PBE+D3(BJ) gives a free-standing 2D crystal of germanium diselenide a calculated band gap of 0.00 eV.

SevenNet-l3i5 (machine-learned potential) predicts that tetragonal ordered Ta0.5Nb0.5O2F (#123) (1 + 1 superlattice) has an elastic constant C44 of 30.56 GPa and a Poisson's ratio (Hill average) of 0.293.

SCAN predicts that TaWN2 (P3m1) has a density of states within about 0.4 eV of the Fermi level of 0.601 states/eV per atom.

HSE06 gives a free-standing 2D crystal of germanium carbide (two layers, turned 180°, C over Ge) a calculated band gap of 2.62 eV.